[r2SCAN+D3(BJ)-ATM+SOC] Y2Sb (space group I4/mmm, no. 139), (100) facet, 8.7 Å thick film: work function = 3.21 eV
[HSE03+SOC] ordered WGe0.5Si1.5 (space group P2_1/m, no. 11), (010) facet, 9.1 Å thick film (remark: doubtful: it includes the strain energy of another functional's geometry): surface energy = 2.33 J/m2
[HSE] RhAsP (space group P1), neutral H interstitial, 36-atom cell, from the pure elements (remark: doubtful: it includes the strain energy of another functional's geometry): formation energy = 1.16 eV
[GGA-PBEsol] CsRb3Cd4O2Se4 (space group P1, no. 1): hole mass (harmonic mean over directions) = 0.558 m_e, energy of mixing from Cs2Cd2OSe2 and Rb2Cd2OSe2 in the C2/m structure = 1.912 meV/atom
[r²SCAN] rutile IrO2, neutral Ir monovacancy, supercell size: 24 atoms: mean outward shift of the defect site's first shell of neighbours = 0.101 Å, largest shift of a host atom = 0.140 Å
[LDA] ordered Mg0.75Zn0.25Pt (space group C2/m, no. 12), Mg-site Ca (next to 8 Pt and 4 Zn), sublattice concentration 1/12 (remark: doubtful: it includes the strain energy of another functional's geometry): substitution energy = 0.64 eV
[BEEF-vdW] Ti2Ag (space group I4/mmm, no. 139), Ti-site Au, sublattice concentration 1/18 (remark: doubtful: it includes the strain energy of another functional's geometry): substitution energy = -0.06 eV
[PBEsol+DMFT] Fe2Ni5 (space group R-3m, no. 166), (11-20) facet, 3.7 Å thick film: largest lasting moment of a d shell in the paramagnet = 2.714 μB, largest instantaneous moment of a d shell = 2.875 μB
[r²SCAN] Ti2MoCo3Si3 (space group Amm2, no. 38): lattice constant a = 3.626 Å, lattice constant b = 10.24 Å, lattice constant c = 6.115 Å, density = 6.620 g/cm³, mean distance to the nearest neighbour = 2.380 Å, mean distance from Co to its 12 nearest neighbours = 2.603 Å
[GGA-PBEsol] TiRu3Al2 (space group P-3m1, no. 164), (11-20) facet, 8.5 Å thick film: surface energy = 2.58 J/m2
[r2SCAN+SOC] Hf2CSb (space group P63/mmc): density of states within about 0.2 eV of the Fermi level = 0.446 states/eV per atom
[PBEsol+DMFT] MoRu2, slab cut parallel to the (0001) plane, thickness ≈ 13 Å: largest lasting moment of a d shell in the paramagnet = 0.123 μB, largest instantaneous moment of a d shell = 1.758 μB, mass enhancement of the quasiparticles = 1.173
[GGA-PBEsol] Rb2NaZrOF5 (space group I4mm, no. 107), (100) facet, 6.1 Å thick film: electron affinity = 1.73 eV
[HSE] CeRh2Ge2 (space group I4/mmm, no. 139), (100) facet, 8.2 Å thick film: calculated band gap = 0.00 eV
[TPSS] Li2NiIn (space group F-43m, no. 216): density of states within about 0.4 eV of the Fermi level = 0.457 states/eV per atom
[r²SCAN] TiPdAu6 (space group C2/m, no. 12), Pd-site Cd, sublattice concentration 1/4: lattice constant a = 9.000 Å, lattice constant b = 4.100 Å, lattice constant c = 8.340 Å, mean distance from the doped site to its 12 nearest neighbours = 2.930 Å, change in volume per atom = 0.891 %